Calculated properties

Crystal & Space group & Theory & Total-energy difference E − E_C2/c [meV/atom] \\
\hline
elemental selenium & P3121, trigonal & r2SCAN+D3(BJ) & -72.00 \\